First-principles data

Within r2SCAN+U, monoclinic Ce₂I₃Br₂ in C2/m is found to have a main component V_zz of the EFG tensor at Br of -7.51 ×10²¹ V/m², an EFG asymmetry (Br) of 0.70, a magnitude of the Br quadrupole coupling constant of 56.1 MHz and a highest nuclear quadrupole resonance frequency of bromine of 30.2 MHz. tetragonal AgAu₂AlTe₄ in I-42m was studied in r2SCAN+rVV10, where its main component V_zz of the EFG tensor at Au equals -2.12 ×10²¹ V/m², its EFG asymmetry (Au) equals 0.00, its magnitude of the Au quadrupole coupling constant equals 28.0 MHz and its highest nuclear quadrupole resonance frequency of gold equals 14.0 MHz.